DFT results

* 4H-SiC, substitutional S impurity at the C site (S(C)), 4H, C(h) site, q = +2: hybrid DFT (HSE06) sulfur–silicon distance for the 3 closest silicon neighbors 2.16 angstrom, S–Si bond-stretching force constant (3 nearest Si neighbours) 9.5 eV/Å², d(S–Si) for the 4th nearest Si atom 2.19 angstrom, bond-stretching force constant k between S and its 4th closest Si atom 8.4 eV/Å²
* diamond cubic Si, S substitutional (S(Si)), net charge: +1, unpaired electrons: 1: DFT (PBEsol) (remark: from a small supercell, whose images affect the defect strongly) sulfur–silicon distance for the 3 closest silicon neighbors 2.43 angstrom, S–Si bond-stretching force constant (3 nearest Si neighbours) 1.1 eV/Å², d(S–Si) for the 4th nearest Si atom 2.45 angstrom, bond-stretching force constant k between S and its 4th closest Si atom 1.7 eV/Å²